Calculated properties

compound; symmetry; functional; remark; E_f [eV atom⁻¹]; experiment
Ti3GaN2; #194; BLYP; doubtful: it includes the strain energy of another functional's geometry; -1.29; -
SnHg4Se2Te3; #160; PBEsol; -; -0.13; -
MgNiAg4Si2S8; #38; HSE06; doubtful: it includes the strain energy of another functional's geometry; -0.62; -
Sc3ZrRu4; #12; r2SCAN; -; -0.66; -
rock-salt TiC; #225; PBEsol; -; -0.92; formation enthalpy = -184.5 kJ/mol, or -0.9561 eV/atom (298 K)
RbF5; I41/amd; optB88-vdW; -; -1.25; -
MgWS4; #13; r2SCAN; -; -0.77; -
Zr2Zn3Al3; Pmmm; PBEsol; -; -0.46; -
HfNbCS; P3m1; LDA; doubtful: it includes the strain energy of another functional's geometry; -1.33; -
BiAlO3; #167; PBEsol; -; -2.19; -
InGa6Sb3As4; #160; PBEsol; -; -0.16; -
Co6BGa2; #189; r2SCAN; doubtful; -0.09; -
B20 MnGe; -; PET-OMat-S (machine-learned potential); -; -0.15; -
Ga2AlN2P; #186; rSCAN; doubtful: it includes the strain energy of another functional's geometry; -0.52; -
In6P4AsSb; #156; PBEsol; -; -0.14; -
Nb2PtCo3; #166; RPA@r2SCAN; -; -0.20; -